DFT results

decomposition of adsorbed Si(CH₃)₃(OC(CH₃)(CHC(CH₃)(O))) to adsorbed acetylacetonate and adsorbed Si(CH₃)₃ on Ru(0001), acac: acetylacetonate
functional: harmonic transition-state theory on rev-vdW-DF2
remark: this method missed its lab check on barriers
log10 of the forward rate constant in s⁻¹ (200 °C): 1.9
log10 of the forward rate constant in s⁻¹ (300 °C): 3.6
log10 of the forward rate constant in s⁻¹ (400 °C): 4.8
log10 of the backward rate constant in s⁻¹ (300 °C, per site at unit coverages): 2.8
log10 of the reaction probability per collision from the gas (300 °C): 0.0

CCHCHCHO(ads) → CCHCCHO(ads) + H(ads) on the Mo(321) surface
functional: harmonic transition-state theory on optB88-vdW//rev-vdW-DF2
remark: the same calculation in rev-vdW-DF2 missed its lab check on barriers
log10 of the forward rate constant in s⁻¹ (200 °C): 8.8
log10 of the forward rate constant in s⁻¹ (300 °C): 9.6
log10 of the forward rate constant in s⁻¹ (400 °C): 10.2
log10 of the backward rate constant in s⁻¹ (300 °C, per site at unit coverages): 4.3